First-principles data

Q: What does PBE give for CsBaLuTe3 [Cmcm]?
A: The net moment is 0.00 μB per atom.

Q: What does r²SCAN give for PdO2 (palladium dioxide) [No. 164]?
A: The density is 6.49 g/cm³ and the cohesive energy is 3.69 eV/atom.
When PdO2 (rutile, P42/mnm) is measured, the density is 7.44 g/cm³ (powder, pycnometric).

Task: estimate the DD-RSH-CAM result for Ca2C3 [No. 12].
Answer: computed band gap 2.02 eV

Q: What does HSE06 give for Lu3PS3 [No. 47]?
A: The computed least direct gap is 0.90 eV.